H transfer from NH3* to Me-amd* to form HMe-amd* and NH2* on Ru(0001), HMe-amd: N,N'-dimethylacetamidine, Me-amd: N,N'-dimethylacetamidinate | harmonic transition-state theory on RPBE//rev-vdW-DF2 | log10 of the forward rate constant in site⁻¹ s⁻¹ at 200 °C and unit coverages 1.3 | log10 of the forward rate constant in site⁻¹ s⁻¹ at 300 °C and unit coverages 2.9 | log10 of the forward rate constant in site⁻¹ s⁻¹ at 400 °C and unit coverages 4.0 | log10 of the backward rate constant in site⁻¹ s⁻¹ at 300 °C and unit coverages 8.7
reaction Mo((CH3)3CN)2* + O* → Mo(CH3C(CH2)(CH3)N)((CH3)3CN)* + OH* on Mo(110) | harmonic transition-state theory on rev-vdW-DF2 (remark: this method missed its lab check on barriers; a ligand is bound by another atom than usual) | log10 of the forward rate constant in site⁻¹ s⁻¹ at 200 °C and unit coverages -0.4 | log10 of the forward rate constant in site⁻¹ s⁻¹ at 300 °C and unit coverages 1.9 | log10 of the forward rate constant in site⁻¹ s⁻¹ at 400 °C and unit coverages 3.5 | log10 of the backward rate constant in site⁻¹ s⁻¹ at 300 °C and unit coverages 5.7